Q: What does r²SCAN give for CuP<sub>3</sub>O<sub>9</sub> (Cc, monoclinic)?
A: The spontaneous polarization P<sub>s</sub> is 0.6 μC/cm², the switching energy barrier ΔE (upper limit) is 2.3 meV/atom, the upper bound on the polar well depth is 2.3 meV/atom and the energy difference ΔE (non-polar reference minus polar structure) is 2.3 meV/atom.